Formula	Space group	System	Method	Remark	Result
(110) BiMg8 surface	I4/mmm, no. 139	13.7 Å film	r2SCAN meta-GGA	-	surface energy 0.79 J/m2
(100) NiFeCaAs2 surface	I-4m2, no. 119	7.9 Å film	PBEsol+DMFT	not the ground state	calculated band gap 0.00 eV
Cu2YMg2Ge2	R-3m, no. 166	As_Ge center, 1 in 14	DFT-LDA	-	density of states within about 0.4 eV of the Fermi level 0.233 states/eV per atom
Ti2K2O5	C2/m, no. 12	S_O center (next to 1 Ti), 1 in 20	HSE06 hybrid DFT	-	calculated widest gap near the Fermi level 4.394 eV; calculated gap between filled and empty levels 4.394 eV
Ir8ZrY3	Cm, no. 8	Va_Y^{×} center (next to 12 Ir, 1 Y and 3 Zr), 36-atom cell	r2SCAN meta-GGA	doubtful: the average over energy may be far from the value at the Fermi level itself, and can even change the other way	density of states within about 0.4 eV of the Fermi level 0.742 states/eV per atom
La5Rh2Au	Fmmm	neutral Au-on-La antisite (site 1 of 3), 32-atom cell	r2SCAN+D3(BJ)	-	density of states within about 0.4 eV of the Fermi level 0.909 states/eV per atom
NiMn2Cr	P4/mmm, no. 123	W_Cr center, 1 in 8	DFT (PBEsol)	doubtful	substitution energy 0.31 eV
AlAgPdHf	F-43m, no. 216	Pb_Al center, 1 in 8	DFT (PBEsol)	-	substitution energy 1.16 eV
(101) Al5Ni4Ti surface	P4/mmm, no. 123	11.2 Å film	DFT (PBEsol)	-	calculated band gap 0.00 eV
RhRu4Sc5	P4/mmm, no. 123	-	r2SCAN meta-GGA	-	lattice constant a 3.197 Å; lattice constant c 15.97 Å
L12-ordered Pt3Co	-	Na_Pt center, 1 in 24	DFT (PBEsol)	-	lattice constant a 3.833 Å; mean distance from the doped site to its 12 nearest neighbours 2.726 Å; change in volume per atom 0.203 %
Ag2GeTe3	Cmc21, no. 36	-	DFT (PBEsol)	-	formation energy -0.01 eV/atom
K5LiSb2	R-3m	-	optB86b-vdW	-	formation energy -0.47 eV/atom
V2CS	R-3m, no. 166	-	r2SCAN meta-GGA	-	density of states within about 0.4 eV of the Fermi level 0.664 states/eV per atom
Mg2Ca6O	Fm-3m, no. 225	Cl_O center, 1 in 4	r2SCAN+rVV10	-	substitution energy 2.67 eV
NiPt6FeMn	Fmm2, no. 42	-	MACE-MPA-0 (machine-learned potential)	-	formation energy -0.24 eV/atom